Computed values

Task: estimate the RPBE//r2SCAN+rVV10 result for the reaction O-Mn(iPr-amd)* + NH3 → O-Mn(NH2)* + HiPr-amd (co-reactant's ligand exchange; following O-H* + Mn(iPr-amd)2 → O-Mn(iPr-amd)* + HiPr-amd; the grafted Mn is bonded to one O and one OH of the surface; iPr-amd = N,N'-diisopropylacetamidinato) on α-cristobalite SiO2(101) terminated by 4.9 non-geminal single silanol groups per nm² (1.63 nm² cell) (remark: not checked against measurements).
Answer: pre-reaction adsorption energy, negative when bound -0.54 eV, reaction energy at the most stable site found, from separated reactants to separated products 0.15 eV and reaction energy excluding product desorption (separated reactants to adsorbed products) 0.34 eV

Task: estimate the RPBE//r2SCAN+rVV10 result for the etch step Br2(g) → Br (on a further Si) + Br (on a further Si), with the surface's Si-Si parted (the first reaction of Br2 near the Si-Si back bond of (*Si)SiF3; once the site has reacted with 2 F2) on F-Si(100) surface (2×1, 1 F on each dimer atom) (1.18 nm² cell) (remark: not checked against measurements).
Answer: initial-state adsorption energy Ead (negative for binding) 0.21 eV and energy of reaction (infinitely separated reactants to product) -1.39 eV